Simulation summary

Calculations on alpha-aluminium fluoride [R-3c, no. 167] (temperature: 300) with r2SCAN meta-GGA yield a c-axis κ_lat at 300 K from first-principles Boltzmann transport (r²SCAN) of 25.59 W/(m·K). As measured, AlF3 (phase not stated) has a thermal conductivity of 0.31 W/(m K) (cross-plane, 0.194-0.544 um film on sapphire).